First-principles data

Formula; Space group; Case; Theory; Remark; Conduction-band effective mass [m_e]; measured
lanthanum orthotantalate; #115; on the lattice of YTaO4; r²SCAN; -; 0.77; -
AsB4PSb2; #6; -; LDA; -; 0.30; -
ordered Sc0.5Al0.5N; #166; +2% biaxial strain in the (11-20) plane, other dimensions held; vdW-DF-cx; doubtful; 0.38; -
AlB2N3; #44; +0.75% shear strain between [010] and [001]; PBE+D3(BJ); -; 0.41; -
ordered In0.5Ga0.5AlO3; #146; -; PBE; -; 0.29; -
TiO2(B); C2/m; -; GFN1-xTB (tight binding); doubtful; 2.44; TiO2 (anatase, I41/amd): electron mass = 1 m_e (single crystal)
AlBiO3; #160; at 2.5 GPa; GLLB-SC; -; 0.34; -
BaINSr; #160; -; PBEsol; -; 0.53; -